1. SbTeU in #129, (100)-oriented surface, 10.6 Å slab: DFT (LDA) (remark: doubtful: it includes the strain energy of another functional's geometry) E_surf 1.08 J/m2
2. TaMoAs2 in P-3m1: r2SCAN+SOC formation energy per atom -0.37 eV per atom
3. AuS2Sb2 in #2, cadmium-for-gold substitution (CdAu), 1 out of 6: DFT-HSE06 density of states within about 0.4 eV of the Fermi energy 0.176 states/eV per atom
4. ordered PbSe0.25Te0.75 in #47, neutral lead vacancy (VPb) (site 3 of 3), periodic cell with 32 atoms: RS-DDH (remark: doubtful) total spin moment ms of the cell 2 μ_B
5. Mo6TaW in #123, neutral molybdenum vacancy (VMo) (site 1 of 3), periodic cell with 32 atoms: DFT-r2SCAN density of states within about 0.4 eV of the Fermi energy 0.579 states/eV per atom
6. CsIO6Pd in #149, neutral oxygen vacancy (VO), 27-atom host supercell, chemical potentials taken from the elemental phases: MACE-MPA-0 (machine-learned potential) formation energy 1.34 eV
7. O9Sc4Y2 in #8, sulfur-for-oxygen substitution (SO) (site 7 of 9), dopant: S, 3.7%: DFT-PBEsol theoretical widest band gap in the vicinity of the Fermi level 2.722 eV, theoretical occupied-unoccupied gap 2.722 eV
8. Sc3FeIn3Ge2 in P31m, neutral Sc-on-Ge antisite, 27-atom cell, from the pure elements: DFT (LDA) (remark: doubtful: it includes the strain energy of another functional's geometry) formation energy 2.80 eV